Calculated properties

We ran LAK + defect scattering theory on Ga on Si's site in CoSi in P213 (remark: not checked against measurements; only the initial slope, as a whole at.% may add far less) and found that its dρ_0/dc (c → 0) is 97.8 μΩ cm per at.%. When phosphorus at the nickel position (PNi) in cubic NiAl in #221 is calculated with RPBE + defect scattering theory (remark: not checked against measurements), the dρ_0/dc (c → 0) is 8.37 μΩ cm per at.%.